{"compound": "SiH(CH3)3 adsorbed on Ru(0001) precovered with 2.5 acac per nm²", "system": "1.59 nm² cell, acac: acetylacetonate", "method": "r2SCAN+rVV10//rev-vdW-DF2", "remark": "the same calculation in rev-vdW-DF2 missed its lab check on clean surfaces", "adsorption energy (negative if bound) [eV]": -0.45}